TeSe₂ in C2, gallium dopant on a tellurium site (Ga_Te), sublattice concentration 1/8
functional: r2SCAN+rVV10
remark: doubtful: it includes the strain energy of another functional's geometry
substitution energy: -0.63 eV

V₅S₄ (vanadium sulfide) in I4/m, lithium dopant on a vanadium site (Li_V) (7-fold site), sublattice concentration 1/15
functional: BEEF-vdW
remark: doubtful: the average over energy may be far from the value at the Fermi level itself, and can even change the other way
density of electronic states g(E) within roughly 0.4 eV on either side of the Fermi level: 0.623 states/eV per atom

Hf₃Co₂Zn₃ intermetallic in P6̄2m
functional: r2SCAN
volume: 16.0 Å³/atom

Li₃CdTi₄Al₄Ga₄ in Fmm2
functional: PBEsol
formation enthalpy: -0.33 eV atom⁻¹

Pt₅InBi intermetallic in P4/mmm, neutral platinum-on-bismuth antisite (Pt_Bi), 28-atom supercell, referenced to the pure elements
functional: r2SCAN+SOC
remark: doubtful: it includes the strain energy of another functional's geometry
energy of formation: 0.85 eV

UFe4Sn2 in P42/mnm, (100) surface, 3.5 Å film
functional: PBEsol
density of electronic states g(E) within roughly 0.2 eV on either side of the Fermi level: 1.142 states/eV per atom
DOS spin polarization near EF: -0.49 %
maximum spin magnetic moment on a single atom: 2.546 Bohr magnetons

Ti₇BiGa₄N₄ (titanium bismuth gallium nitride) in P6̄m2, intermediate defect pair
functional: HSE06
remark: doubtful: it includes the strain energy of another functional's geometry
pair binding energy (negative = bound): -0.392 eV

orthorhombic CaZrO₃, sulfur dopant on an oxygen site (S_O) (4-fold site), sublattice concentration 1/24
functional: DD-RSH-CAM
theoretical largest energy gap near the Fermi level: 5.761 eV
theoretical HOMO-LUMO gap: 5.761 eV

hcp Rb in P6₃/mmc, neutral rubidium interstitial (Rbᵢ), supercell size: 36 atoms
functional: r2SCAN
density of electronic states g(E) within roughly 0.4 eV on either side of the Fermi level: 0.845 states/eV per atom

Ni2AuCu8 in C2/m, (001) surface, 11.0 Å film
functional: HSE06
E_vac − EF: 4.28 eV

Nb2WMo6 in C2/m, (100) surface, 12.1 Å film
functional: r2SCAN
theoretical electronic band gap: 0.00 eV

Ce₂O₂S(112̄0) surface in P3̄m1, d_slab = 7.8 Å
functional: PBEsol
net magnetic moment μ: 0.39 μ_B/atom

Sc₁₀Ga₃As₃ (scandium gallium arsenide) in P6̄2m, germanium dopant on a gallium site (Ge_Ga), sublattice concentration 1/6
functional: rMS-RPBEl
density of electronic states g(E) within roughly 0.4 eV on either side of the Fermi level: 0.659 states/eV per atom

Y₂CuTe (yttrium copper telluride) in Cmcm, (001) face, d_slab = 8.7 Å
functional: WC
density of electronic states g(E) within roughly 0.2 eV on either side of the Fermi level: 0.845 states/eV per atom

K₂SiAsP in Ima2
functional: vdW-DF3-opt1
mixing energy relative to K₂SiP₂ and K₂SiAs₂ in the Ibam structure: 3.154 meV per atom

Ba4PtAg2 in C2/m, (110) surface, 4.5 Å film
functional: SG4
density of electronic states g(E) within roughly 0.2 eV on either side of the Fermi level: 0.835 states/eV per atom